Computed values

compound  space group  functional  incompressibility [GPa]
Sr3AlP3  Cmce  r²SCAN+rVV10  53
Mn-Cu compound Mn3Cu13  Im-3m  r2SCAN meta-GGA  142
Mg2HgSeS2  Cmc2_1  r²SCAN+rVV10  57
CuAsTe  Pnma  r²SCAN+rVV10  63
MgBeSi2P4  I-4  r²SCAN+rVV10  90
Ti-Zn-In compound Ti2ZnIn  P4/mmm  DFT (PBEsol)  115
InZr2Se4  P2/m  r2SCAN meta-GGA  32
CaCu2O2  I41/amd  r²SCAN+U+rVV10  98